Simulation summary

| Compound | Symmetry | System | Method | Result |
|---|---|---|---|---|
| monoclinic SiO(SO3) | P2_1/c, monoclinic | - | DFT-r2SCAN | formation energy per atom -1.94 eV/atom |
| rhombohedral Sn3As2 | R-3m, rhombohedral | - | optB86b-vdW | cell volume per atom 25.8 Å³ per atom |
| orthorhombic LaAsSe | Pnma, orthorhombic | temperature: 300 | derived from AMSET without the carriers' screening of phonons (r2SCAN's bands fitted to HSE06's, with spin-orbit coupling), and from the phonons' Boltzmann equation (r2SCAN+rVV10) | dimensionless figure of merit at 600 K, optimised over electron concentration, with the phonon thermal conductivity scaled from 300 K 0.44 |
| monoclinic Lu4SnGe2O12 | Cm, monoclinic | - | DFT-HSE06 | net magnetization 0.00 μB/atom |
| trigonal MgZn2O3 | P3m1, trigonal | - | DFT-r2SCAN | crystallographic density Dx 4.76 g/cm³; energy relative to competing phases 38 meV/atom; cohesive energy per atom 4.24 eV/atom |
| rhombohedral Cs3SbF6 | R3, rhombohedral | - | r2SCAN+rVV10 | formation energy per atom -2.84 eV/atom |
| monoclinic AgMgGaSe3 | Cm, monoclinic | - | derived from AMSET without the carriers' screening of phonons (r2SCAN's bands fitted to HSE06's, with spin-orbit coupling), and from the phonons' Boltzmann equation (r2SCAN+rVV10) | dimensionless figure of merit at 600 K, optimised over electron concentration, with the phonon thermal conductivity scaled from 300 K 0.32 |
| tetragonal Ta6Bi2O | P-4m2, tetragonal | - | r2SCAN+rVV10 | crystallographic density Dx 15.74 g/cm³; energy relative to competing phases 310 meV/atom; cohesive energy per atom 6.63 eV/atom; electronic DOS g(EF) 0.30 per eV per atom |
| (01-15)-oriented rhombohedral CrB3 surface | R-3m, rhombohedral | spin-restricted | DFT-r2SCAN | work function 4.55 eV |
| tetragonal HgIn2GeP4 | I-42m, tetragonal | - | DFT-HSE06 | calculated E_gap 1.08 eV |
| (111)-oriented monoclinic Ga2Al3O8 surface | C2/m, monoclinic | - | DFT-r2SCAN | E_surf 0.79 J/m^2 |
| rhombohedral KIn3S5 | R32, rhombohedral | - | r2SCAN+rVV10 | calculated Kane energy EP of the lowest direct interband transition 0.92 eV |